Calculated properties

compound  case  theory  result
solid W(C2HF2N)(CO)5 (C2HF2N has SMILES [C-]#[N+]C(F)F)  molecular crystal, space group P-1, Z = 2 in the primitive cell, hypothetical structure based on the Cr analogue  rev-vdW-DF2  mean W-C bond length 2.054 Å; shortest intermolecular O-H contact 2.34 Å; shortest intermolecular F-C contact 3.11 Å; shortest intermolecular O-C contact 3.17 Å; shortest intermolecular W-F contact 4.00 Å
solid W(C11H11)(allyl)(CO)2 (C11H11 has SMILES Cc1ccc(C)[c-]2cccc12)  molecular crystal, space group P21/c, Z = 4 in the primitive cell, hypothetical structure based on the Mo analogue  rev-vdW-DF2  mean W-C bond length 2.264 Å; shortest intermolecular C-H contact 2.50 Å; shortest intermolecular O-H contact 2.29 Å; shortest intermolecular C-C contact 3.35 Å